At the DFT-PBEsol level, the (110) facet of B2 AlCo (#221) (10.0 Å film) shows a surface energy σ of 2.43 J/m2.
According to DFT-PBEsol, the (100) facet of NbSiAs (#129) (8.7 Å film) has an average nearest-neighbor distance ⟨dNN⟩ of 2.562 Å, a separation of the film's two opposite outermost atomic planes of 6.968 Å and a minimum interatomic distance of 2.436 Å.